Calculated properties

alpha-quartz SiO2 (space group P3221), B on Si's site next to B on Si's site, charge -1, C1 symmetry, local vibrational mode: the 3rd highest of 3, shared by the defect's B and B, in a phonon gap by PBEsol at r2SCAN's lattice (remark: its lab check passed, but had no case like this; may lie within the host's longitudinal optical band) → harmonic wavenumber 829 cm^-1
amorphous Al2O3 with 7.2 OH per nm², band of the bend of OH bonded to two Al (the 6th highest in wavenumber of 6 such; one mode per cell), 1.1 nm² cell by GGA-PBEsol (remark: such values missed their lab check in r2SCAN+rVV10; one small patch, and a learned potential made the glass) → harmonic wavenumber 756 cm^-1
clean Si0.5Ge0.5(001)-2×1, band of the antisymmetric As-H stretch of AsH2 bonded to Si (one mode per cell) at the reacting site after the step AsH3(g) → AsH2* + H* (at the two atoms of one dimer (bare Si and bare Si)), 2.5 nm² cell by rev-vdW-DF2 (remark: the product may have lower forms) → harmonic wavenumber 2062 cm^-1
germanium (100)-(2×1) surface with one OH group and one hydrogen atom per dimer and the groups lined up on one side of the row, band of the bend of OH bonded to Ge (2 modes per cell) at the reacting site before the step O-H* + Hf(NMe2)4 → O-Hf(NMe2)3* + HNMe2, 1.3 nm² cell by r2SCAN+rVV10 → intensity-weighted harmonic frequency ΣI_iω_i/ΣI_i 950 cm^-1, harmonic vibrational frequency upon H-to-D isotopic substitution 702 cm^-1
diamond cubic Si, defect pair of a substitutional antimony impurity and interstitial carbon, charge -1, Cs symmetry, local vibrational mode: the 2nd highest of 3 by HSE06 at r2SCAN's lattice → harmonic frequency calculated in the 64-atom host supercell with one k-point 853 cm^-1
monoclinic HfO2 (space group P21/c), defect pair of a carbon-on-oxygen substitution and a calcium-on-hafnium substitution, charge +2, at a 3-fold site of O, C1 symmetry, local vibrational mode: the highest of 2, mainly a stretch of O-C by RPBE at r2SCAN's lattice (remark: its lab check passed, but had no case like this) → harmonic wavenumber 1273 cm^-1
sinoite (Si2N2O), defect pair of an oxygen vacancy and interstitial hydrogen, charge +1, Cs symmetry, local vibrational mode: the highest of 2 by RPBE at r2SCAN's lattice (remark: the H fills the vacancy; rough, as the stretch pulls hard on its neighbours) → harmonic wavenumber 1591 cm^-1
gaseous TaOCl2⁺, singlet, cation of: dichlorooxotantalum by ωB97X-D3(BJ) → mode 1 harmonic frequency (6 modes sorted low to high) 113 cm^-1, mode 2 harmonic frequency (6 modes sorted low to high) 187 cm^-1, mode 3 harmonic frequency (6 modes sorted low to high) 245 cm^-1, mode 4 harmonic frequency (6 modes sorted low to high) 470 cm^-1, mode 5 harmonic frequency (6 modes sorted low to high) 476 cm^-1, mode 6 harmonic frequency (6 modes sorted low to high) 1100 cm^-1